compound, symmetry, system, theory, remark, result, expt.
Ba2YS3, -, "(10-10) film, about 14 Å thick (on the ordered crystal's own axes), with Ca for the outermost Ba", r²SCAN, -, density of states within about 0.2 eV of the Fermi energy 0.353 states/eV per atom, -
Al2As5Ga3, "I-4m2, No. 119", -, r²SCAN, -, calculated smallest direct gap 1.464 eV, "Al0.40Ga0.60As (alloy, F-43m): band gap = 1.92 eV (film, 296 K, band-edge photoluminescence peak energy, composition by AES)"
PuH2, Fm-3m, "neutral H vacancy, 24-atom cell", HSE06, not the ground state, density of states within about 0.4 eV of the Fermi energy 0.587 states/eV per atom; spin polarization near E_F 81.58 %; cell spin magnetic moment 47.56 μB; maximum spin magnetic moment on a single atom 4.589 μB, -
chalcopyrite CuBSe₂, I4̄2d, "zinc replacing boron, 1-in-8 replacement", PET-OMat-S+D3(BJ) (machine-learned potential), -, substitutional energy -1.06 eV, -
Ga5Al2Sb7, I-4m2, -, BLYP, doubtful: it includes the strain energy of another functional's geometry, heat of formation -0.23 eV per atom, -
AgAl2Zr2, "P4/mbm, No. 127", "(100) slab, film thickness 9.9 Å", r2SCAN+SOC, -, density of states within about 0.2 eV of the Fermi energy 0.647 states/eV per atom, -
BeAg2SnTe4, I-42m, "Cu substituting for Ag, 1 in 8", PBEsol, "doubtful: the average over energy may be far from the value at the Fermi level itself, and can even change the other way", density of states within about 0.4 eV of the Fermi energy 0.265 states/eV per atom, -
Fe7Rh, R-3m, "neutral Fe vacancy (next to 13 Fe and 1 Rh), 32-atom cell", PBEsol, -, density of states within about 0.4 eV of the Fermi energy 0.993 states/eV per atom; spin polarization near E_F 8.29 %; cell spin magnetic moment 67.6 μB; maximum spin magnetic moment on a single atom 2.586 μB, -
Cd2HgMg3S6, "P3m1, No. 156", "Au_Hg, on 1 of 4 sublattice sites", PBEsol, "doubtful: the moment doesn't fit the electron count, so bands are partly filled on this k-mesh", cell spin magnetic moment 0.556 μB; maximum spin magnetic moment on a single atom 0.132 μB, -
Mo4Ta3Ti, "P4/mmm, No. 123", "Zr_Ta (site 2 of 3), on 1 of 12 sublattice sites", r2SCAN+SOC, doubtful: it includes the strain energy of another functional's geometry, substitutional energy 0.80 eV, -
Co5Mn6Pt, "Immm, No. 71", "neutral Vac_Co (site 1 of 3), supercell of 24 atoms", PBEsol, -, density of states within about 0.4 eV of the Fermi energy 0.887 states/eV per atom; spin polarization near E_F 67.43 %; cell spin magnetic moment 47.47 μB; maximum spin magnetic moment on a single atom 3.048 μB, -
Ge2In2O7, "Fd-3m, No. 227", "Re_In, on 1 of 8 sublattice sites", r2SCAN+D3(BJ), -, substitutional energy 3.68 eV, -
Mg9GaSn2, P4/mmm, "Zn substituting for Sn, 1 in 8", r²SCAN, -, substitutional energy 0.69 eV, -
B5N4P, "I-4, No. 82", "(100) slab, film thickness 6.0 Å", LDA, -, CBM depth below vacuum 4.44 eV, -
Hf2Zr4CN5, Pmmm, "S substituting for N (site 1 of 3), 1 in 20", HSE06, -, substitutional energy 2.37 eV, -
TiVO4, P21/m, "(010) surface, 5.5 Å film", HISS, doubtful: it includes the strain energy of another functional's geometry, specific surface energy 0.43 J m⁻², -